First-principles data

We ran DFT (PBEsol) on Sr2AuO2Br (R-3m) and found that its static ε_r is 8.4.
When ordered In0.5Al0.5P0.5Sb0.5 (Pmc2_1) is calculated with DFT (PBEsol) (remark: doubtful), the static ε_r is 14.4.
We ran DFT (r2SCAN) on Cs2HgGeSe4 (I-42m) (-2.4% uniaxial strain along [110]) and found that its static ε_r is 9.6.
When MgZn3S2Se2 (R3m) (+1% uniaxial strain along [0001], other dimensions held) is calculated with DFT (r2SCAN), the static ε_r is 8.6.
We ran r2SCAN+D3(BJ)-ATM on Ga3YN4 (R3m) and found that its static ε_r is 12.2.
We ran DFT (r2SCAN) on GaAl5P5As (Cm) (+1% biaxial strain in the (001) plane) and found that its static ε_r is 10.1.
When KNaZnTe2 (I-4m2) is calculated with r2SCAN+D3(BJ)-ATM, the static ε_r is 16.5.
When LiBaOH (P4/nmm) is calculated with DFT (PBEsol), the static ε_r is 21.2.
When Sr2AlNbO6 (I4/m) is calculated with DFT (r2SCAN) (remark: doubtful), the static ε_r is 25.6. When Sr2AlNbO6 (Fm-3m) is measured, the static permittivity is 31 (ceramic, microwave frequency).
When K3VO4 (I-42m) is calculated with LDA+U, the static ε_r is 5.7.
We ran DFT (PBEsol) on BaSr3Cl8 (Pm-3m) and found that its static ε_r is 7.9.
When Ba2GaO3Cl (P4/nmm) is calculated with DFT (r2SCAN), the static ε_r is 16.7.